Task: estimate the PBEsol + transition-state theory with r2SCAN vibrations result for CaSi (Cmcm) (0.2 at.% excess Ca) (remark: the same calculation in r2SCAN missed its lab check on diffusion in compounds; a lower path may exist).
Answer: Arrhenius activation energy at 300 °C of the net-transport (not tracer) diffusivity of whole formula units (along b) 3.74 eV, log10 of the net-transport (not tracer) diffusivity of whole formula units in cm²/s at 100 °C (along b) -50.4, log10 of the net-transport (not tracer) diffusivity of whole formula units in cm²/s at 300 °C (along b) -32.8 and log10 of the net-transport (not tracer) diffusivity of whole formula units in cm²/s at 400 °C (along b) -27.9

Task: estimate the r2SCAN-D4//ωB97X-D3(BJ) result for the gas-phase ion-pair formation e⁻ + RuI(CO)4 → RuI(CO)3⁻ + CO⁺ + e⁻ (remark: not checked against measurements).
Answer: thermochemical threshold energy at 0 K 12.20 eV

Q: What does ωB97M-V//ωB97X-D3(BJ) give for removal of one neutral hydrogen atom from IrH(PF3)2⁺ in vacuum to leave Ir(PF3)2⁺ (remark: not checked against measurements)?
A: The dissociation energy at 0 K is 2.91 eV.

Q: What does PBE0-D3(BJ)//ωB97X-D3(BJ) give for the dissociation of an isolated CH2FCF3 molecule into CF3CH2 and F⁻ upon capture of a free electron (parent molecule: 1,1,1,2-tetrafluoroethane) (remark: not checked against measurements)?
A: The thermochemical threshold energy at 0 K is 1.36 eV.

Q: What does PBEsol on r2SCAN+rVV10 geometries give for perovskite SrTiO3 with 1 La and 1 Li both substituting for Sr per 8 formula units (lowest arrangement found, stress-free, space group Amm2, pseudocubic axes a ≤ b ≤ c) (remark: this method missed its lab check)?
A: The optical permittivity along a is 6.09, the optical permittivity along b is 5.93 and the optical permittivity along c is 5.93.

Q: What does r²SCAN give for an O atom (bonded to 3 Ga and 1 Zn; to 2 Ga and 1 Zn without the defect; 3.27 Å from the defect) at an O vacancy holding one H (charge -1; as H on metal; the missing O was bonded to 3 Ga; nearest metals In at 1.6 Å, Zn at 1.7 Å, In at 2.6 Å, Ga at 2.7 Å and Zn at 3.9 Å) in amorphous In-Ga-Zn oxide (In:Ga:Zn = 1:2:1) (remark: such values missed their lab check; a learned potential made the glass; metals trap two of the electrons, and in HSE06 such forms are almost never as stable as charge +1)?
A: The quadrupole coupling C_Q of ¹⁷O is 2.59 MHz and the field-gradient asymmetry η is 0.67.

Task: estimate the r2SCAN on HSE06 geometries result for a substitutional Ti atom (Ti_C) in C (Fd-3m) (charge -1, spin 1/2, about D2d symmetry, nucleus: C with 3 C at 1.49 Å and 1 Ti at 1.85 Å, 1.85 Å from the atom with the most spin, mean of 4 alike).
Answer: net spin on the atom (in its Voronoi cell) 0.015 electrons

Task: estimate the DD-RSH-CAM result for Bi at the P position (Bi_P) in zinc-blende InP.
Answer: distance from the Bi atom to its nearest neighbour, In (charge +1) 2.77 Å, displacement of the Bi atom from the lattice site (charge +1) 0.03 Å, distance from the Bi atom to its nearest neighbour, In (charge 0) 2.75 Å and displacement of the Bi atom from the lattice site (charge 0) 0.01 Å